Computed values

* Sr2Au2Sb in C2/m, no. 12, neutral Au self-interstitial, 30 atoms/cell: LDA density of electronic states g(E) within roughly 0.4 eV on either side of the Fermi level 0.383 states/eV per atom
* La2Nb2O5S2 in I4/mmm, no. 139, neutral S vacancy, 33 atoms/cell: optB88-vdW density of electronic states g(E) within roughly 0.4 eV on either side of the Fermi level 0.331 states/eV per atom
* MoRh2 in Pnma: LDA density of electronic states g(E) within roughly 0.4 eV on either side of the Fermi level 0.693 states/eV per atom
* Hf2IrAl3 in P63/mmc, Pt substituting for Ir, 1 in 6: HSE density of electronic states g(E) within roughly 0.4 eV on either side of the Fermi level 0.586 states/eV per atom
* SrPt2Si in P6_222, no. 180: GGA-PBEsol density of electronic states g(E) within roughly 0.4 eV on either side of the Fermi level 0.387 states/eV per atom, VRH shear modulus G 38.27 GPa, aggregate Young's modulus Y (VRH) 104.1 GPa, elastic stiffness c11 175.5 GPa, elastic stiffness c12 97.49 GPa, elastic stiffness c13 109.2 GPa
* Sr3Mn2FeO9 in P3m1, no. 156: r²SCAN (remark: doubtful) density of electronic states g(E) within roughly 0.4 eV on either side of the Fermi level 0.215 states/eV per atom, spin polarization near E_F 54.14 %
* Ti2Ag in P2/m, no. 10: LDA density of electronic states g(E) within roughly 0.4 eV on either side of the Fermi level 1.598 states/eV per atom, highest spin magnetic moment among all atomic sites 0.009 Bohr magnetons
* HfW3N2 in P4mm, no. 99: optPBE-vdW density of electronic states g(E) within roughly 0.4 eV on either side of the Fermi level 0.321 states/eV per atom
* Sc3Pd12Sn in P4/mmm, no. 123: r²SCAN density of electronic states g(E) within roughly 0.4 eV on either side of the Fermi level 0.574 states/eV per atom
* Ta2MoCo9 in P-3m1, no. 164, neutral Co vacancy (next to 8 Co, 1 Mo and 3 Ta), 36 atoms/cell: HSE density of electronic states g(E) within roughly 0.4 eV on either side of the Fermi level 0.427 states/eV per atom
* Mn5NiS8 in I-4m2, no. 119, Co-for-Mn substitution (6-fold site), substituted fraction x = 1/10: optB88-vdW density of electronic states g(E) within roughly 0.4 eV on either side of the Fermi level 0.521 states/eV per atom, spin polarization near E_F -37.56 %, cell spin magnetic moment 8.027 Bohr magnetons, highest spin magnetic moment among all atomic sites 3.304 Bohr magnetons
* Ba2FeTaO6 in P4/mmm, no. 123, S-for-O substitution (next to 2 Ta), substituted fraction x = 1/24: HSE (remark: not the ground state) density of electronic states g(E) within roughly 0.4 eV on either side of the Fermi level 0.000 states/eV per atom, highest spin magnetic moment among all atomic sites 4.075 Bohr magnetons
* Ta3W2Mo in Cmmm, no. 65, neutral Mo-on-Ta antisite defect (next to 2 Mo and 6 W), 36 atoms/cell: HSE density of electronic states g(E) within roughly 0.4 eV on either side of the Fermi level 0.605 states/eV per atom
* V5Cr in Cmmm, no. 65, Mn-for-vanadium substitution (site 2 of 3), with 10% manganese: M11-L density of electronic states g(E) within roughly 0.4 eV on either side of the Fermi level 1.164 states/eV per atom
* GaAl2N2P in P3m1, no. 156, neutral P self-interstitial, 24 atoms/cell: GGA-PBEsol density of electronic states g(E) within roughly 0.4 eV on either side of the Fermi level 0.101 states/eV per atom
* Ni3AuC in Pm-3m, no. 221: HSE (remark: doubtful: the run may have ended in a false, metastable or unconverged electronic or spin state) density of electronic states g(E) within roughly 0.4 eV on either side of the Fermi level 0.363 states/eV per atom, spin polarization near E_F 6.30 %, highest spin magnetic moment among all atomic sites 0.346 Bohr magnetons
* CaHfSb2 in R-3m, no. 166: SCAN+rVV10 density of electronic states g(E) within roughly 0.4 eV on either side of the Fermi level 0.217 states/eV per atom
* Ba4BiP in P4/mmm, no. 123: HSE density of electronic states g(E) within roughly 0.4 eV on either side of the Fermi level 0.488 states/eV per atom
* La3Pt4Cd4 in Immm, no. 71: r²SCAN density of electronic states g(E) within roughly 0.4 eV on either side of the Fermi level 0.522 states/eV per atom
* corundum-type Ti2O3: LAK density of electronic states g(E) within roughly 0.4 eV on either side of the Fermi level 0.520 states/eV per atom
* NiGa5 in I4/mcm, Cu substituting for Ni, 1 in 4: r²SCAN+rVV10 (remark: doubtful) density of electronic states g(E) within roughly 0.4 eV on either side of the Fermi level 0.210 states/eV per atom
* Mn3Fe4 in R3, no. 146: r²SCAN density of electronic states g(E) within roughly 0.4 eV on either side of the Fermi level 0.936 states/eV per atom, spin polarization near E_F 44.14 %, highest spin magnetic moment among all atomic sites 2.554 Bohr magnetons
* BaPbTa2O6 in P4/mmm: GGA-PBEsol density of electronic states g(E) within roughly 0.4 eV on either side of the Fermi level 0.338 states/eV per atom
* Au2Cu3InSn6 in R-3, no. 148, neutral Au-on-Cu antisite defect (next to 1 Au, 1 In and 6 Sn), 24 atoms/cell: optB86b-vdW density of electronic states g(E) within roughly 0.4 eV on either side of the Fermi level 0.382 states/eV per atom